When the (010) facet of Mo₂NbTi [Imm2] (6.7-Å-thick slab) is calculated with DFT (r2SCAN), the DOS within ~0.2 eV of E_F is 1.236 states/eV per atom. When a slab model of the (101̄0) surface of GeTe (thickness of about 7 Å, with substitution of the outermost Te by Se) is calculated with r²SCAN+SOC, the CBM depth below vacuum is 4.47 eV.